DFT results

KNbS₂ in No. 194 | r2SCAN | electronic permittivity 10.2 | ionic permittivity 1.40 | refractive index 3.20 | birefringence 1.277 | reflectance below the gap 0.274 | electronic polarisability 14.5 Å³ per formula unit
Sr₃BiAs in No. 59 | HSE06 | electronic permittivity 8.34 | refractive index 2.89 | birefringence 0.052 | reflectance below the gap 0.236 | electronic polarisability 30.4 Å³ per formula unit
AgMgF₄ in No. 14 | HSE06 | electronic permittivity 2.57 | refractive index 1.60 | birefringence 0.101 | reflectance below the gap 0.053 | electronic polarisability 6.14 Å³ per formula unit
CsC₃ON₃ in No. 14 | r2SCAN | electronic permittivity 2.63 | ionic permittivity 2.45 | refractive index 1.62 | birefringence 0.281 | reflectance below the gap 0.056 | electronic polarisability 12.0 Å³ per formula unit
GaAl(PO₄)₂ in No. 5 | HSE06 | electronic permittivity 2.25 | refractive index 1.50 | birefringence 0.007 | reflectance below the gap 0.040 | electronic polarisability 12.0 Å³ per formula unit
MoOF in No. 156 | r²SCAN+U+rVV10 and HSE06 | electronic permittivity 4.24 | ionic permittivity 3.61 | refractive index 2.06 | birefringence 0.363 | reflectance below the gap 0.120 | electronic polarisability 4.72 Å³ per formula unit
La₄SeS₅ in No. 71 | HSE06 | electronic permittivity 5.65 | refractive index 2.38 | birefringence 0.012 | reflectance below the gap 0.166 | electronic polarisability 41.8 Å³ per formula unit
Li8GeO6 in P63cm | HSE06 | electronic permittivity 2.69 | refractive index 1.64 | birefringence 0.005 | reflectance below the gap 0.059 | electronic polarisability 11.9 Å³ per formula unit
Ag₂InGaS₄ in No. 82 | HSE06 | electronic permittivity 5.78 | refractive index 2.40 | birefringence 0.030 | reflectance below the gap 0.170 | electronic polarisability 27.0 Å³ per formula unit
AuIrF₆ in No. 2 | r²SCAN and HSE06 | electronic permittivity 3.88 | ionic permittivity 2.81 | refractive index 1.97 | birefringence 0.513 | reflectance below the gap 0.107 | electronic polarisability 13.3 Å³ per formula unit
orthorhombic NaTaO₃ in No. 62 | r2SCAN | electronic permittivity 4.75 | refractive index 2.18 | birefringence 0.015 | reflectance below the gap 0.138 | electronic polarisability 7.76 Å³ per formula unit | highest polar longitudinal frequency 843 cm-1
NaVF₄ in No. 14 | HSE06 | electronic permittivity 2.14 | refractive index 1.46 | birefringence 0.027 | reflectance below the gap 0.035 | electronic polarisability 5.06 Å³ per formula unit
Sr₆TiO₈ in No. 225 | HSE06 | electronic permittivity 3.37 | refractive index 1.84 | birefringence 0.000 | reflectance below the gap 0.087 | electronic polarisability 26.5 Å³ per formula unit
cubic perovskite CsCaBr3 in Pm-3m | HSE06 | electronic permittivity 2.87 | refractive index 1.69 | birefringence 0.000 | reflectance below the gap 0.066 | electronic polarisability 16.6 Å³ per formula unit
RbBO₂ in No. 167 | HSE06 | electronic permittivity 2.31 | refractive index 1.52 | birefringence 0.097 | reflectance below the gap 0.042 | electronic polarisability 4.67 Å³ per formula unit
anti-Ruddlesden-Popper Ca₄P₂O | r2SCAN | electronic permittivity 6.49 | ionic permittivity 18.6 | refractive index 2.55 | birefringence 0.087 | reflectance below the gap 0.190 | electronic polarisability 23.4 Å³ per formula unit
LiCo₂O₄ in No. 10 | HSE06 | electronic permittivity 5.98 | refractive index 2.45 | birefringence 1.013 | reflectance below the gap 0.176 | electronic polarisability 9.68 Å³ per formula unit
MgHgSe₂ in No. 31 | r²SCAN and r²SCAN+rVV10 | electronic permittivity 6.69 | ionic permittivity 5.43 | refractive index 2.59 | birefringence 0.121 | reflectance below the gap 0.196 | electronic polarisability 17.2 Å³ per formula unit
W3MoS8 in P-6m2 | r²SCAN and r²SCAN+rVV10 | electronic permittivity 10.9 | ionic permittivity 0.04 | refractive index 3.30 | birefringence 1.342 | reflectance below the gap 0.287 | electronic polarisability 39.8 Å³ per formula unit
Ba₂AlMoO₆ in No. 139 | HSE06 | electronic permittivity 4.67 | refractive index 2.16 | birefringence 0.032 | reflectance below the gap 0.135 | electronic polarisability 16.5 Å³ per formula unit
Cs₂U₃(HPO₃)₄(PO₄)₂ in No. 12 | HSE06 | electronic permittivity 2.73 | refractive index 1.65 | birefringence 0.081 | reflectance below the gap 0.060 | electronic polarisability 48.1 Å³ per formula unit
α-NaSbS₂ | r2SCAN | electronic permittivity 6.84 | ionic permittivity 17.2 | refractive index 2.62 | birefringence 0.583 | reflectance below the gap 0.200 | electronic polarisability 15.4 Å³ per formula unit
brucite-type Mn(OH)₂ | r²SCAN+U+rVV10 and HSE06 | electronic permittivity 2.99 | ionic permittivity 5.70 | refractive index 1.73 | birefringence 0.062 | reflectance below the gap 0.071 | electronic polarisability 4.17 Å³ per formula unit; vs experiment: refractive index 1.7 (pyrochroite, at 589 nm), size of the birefringence 0.04 (pyrochroite, at 589 nm)
YNbO₂(TeO₃)₂ in No. 64 | HSE06 | electronic permittivity 4.31 | refractive index 2.08 | birefringence 0.178 | reflectance below the gap 0.122 | electronic polarisability 21.0 Å³ per formula unit